Calculated properties

[r2SCAN+rVV10] Cu(111) + 9.1 Cl/nm² (adsorbed on the bare surface), 0.66 nm² supercell (remark: from a provisional projection): mean ICOHP of the intact back bonds to Cu before the modification (surface Cu bonded to 1 Cl of the added atoms) = -0.86 eV, mean ICOHP of the intact back bonds to Cu after the modification (surface Cu bonded to 1 Cl of the added atoms) = -0.83 eV